NdCrOS2 [#12] by HSE06 hybrid DFT -> phonon mean free path at 50% cumulative lattice thermal conductivity at room temperature (BTE, HSE06) 44.6 nm, four-phonon scattering fraction for heat-carrying phonons at room temperature (BTE, HSE06) 4.3 %, increase in lattice thermal conductivity on isotopic purification at room temperature (HSE06) 2.2 %
SrLaMnNbO6 [#7] by HSE06 hybrid DFT -> phonon mean free path at 50% cumulative lattice thermal conductivity at room temperature (BTE, HSE06) 34.1 nm, four-phonon scattering fraction for heat-carrying phonons at room temperature (BTE, HSE06) 6.9 %
NiSiO3 [C2/c] by HSE06 hybrid DFT -> phonon mean free path at 50% cumulative lattice thermal conductivity at room temperature (BTE, HSE06) 12.4 nm, four-phonon scattering fraction for heat-carrying phonons at room temperature (BTE, HSE06) 13.9 %
CaFe2O4-type BaGd2O4 by HSE06 hybrid DFT -> phonon mean free path at 50% cumulative lattice thermal conductivity at room temperature (BTE, HSE06) 25.4 nm, four-phonon scattering fraction for heat-carrying phonons at room temperature (BTE, HSE06) 7.3 %